## AuCuNi₃Sn₂ in Cm, (010) surface plane, 3.9-Å-thick slab
r²SCAN results
work function: 4.6 eV

## In₅Bi in R32, (10-10) surface plane, 9.9-Å-thick slab
LDA results
remark: doubtful: the cells may differ in a second way, such as a distortion that only some of them made, so their differences needn't come from the stated change
work function: 4.1 eV

## In4GaTe5 in Immm, (010) surface, 12.3 Å film
r²SCAN results
work function: 4.5 eV

## ordered Zr₀.₇₅Ti₀.₂₅N in I4/mmm, (100) surface plane, 4.5-Å-thick slab
r²SCAN results
work function: 2.5 eV

## ScZrSnC in P-6m2, (11-20) surface plane, 6.7-Å-thick slab
GGA-PBEsol results
work function: 3.1 eV

## Zn₂InSb₂ in P-3m1, (11-20) surface plane, 6.5-Å-thick slab
r²SCAN results
work function: 4.8 eV

## BaPt₂GeBi in P2₁/m, (100) surface plane, 9.5-Å-thick slab
SCAN+rVV10 results
work function: 3.6 eV

## ordered Zr₀.₅Ti₀.₅Si₂ in Pmma, (110) surface plane, 7.6-Å-thick slab
LDA results
work function: 4.4 eV

## Ti4TaAl5 in P4/mmm, (110) surface, 7.9 Å film
r2SCAN+SOC results
work function: 4.1 eV

## Fe₂Ni₇ in P-31m, (0001) surface plane, 12.0-Å-thick slab
HSE06 results
work function: 4.0 eV

## Ni₃Fe in P6₃/mmc, (0001) surface plane, 6.0-Å-thick slab
GGA-PBEsol results
work function: 5.2 eV

## Nb₃WC₄ in R-3m, (11-20) surface plane, 4.7-Å-thick slab
GGA-PBEsol results
work function: 4.3 eV